Computed values

- wurtzite gallium nitride in P6_3mc, #186, Ca_Ga–Mg_Ga center, charge 0, spin 1, about C1 symmetry, nucleus: N with 3 Ga at 1.95 to 1.99 Å and 1 Ca at 2.27 Å, 3.85 Å from the atom with the most spin: HSE06 ¹⁴N Fermi contact hyperfine constant 13.6 MHz, ¹⁴N anisotropic hyperfine constant b (A∥ = a + 2b) 17.6 MHz, ¹⁴N NQCC 3.96 MHz, quadrupole asymmetry parameter 0.03, Voronoi spin population of the atom 0.749 electrons, integrated s spin density inside the atomic PAW sphere 0.019 electrons